DFT results

crystal, symmetry, theory, remark, result
Rh-Ni-Ag compound RhNi3Ag4, R3m, PET-OMat-S (machine-learned potential), without LO-TO splitting, highest zone-center phonon frequency 256 cm-1
manganese aluminum silicide MnAlSi, P4/nmm, PBEsol, -, volume 13.7 Å³/atom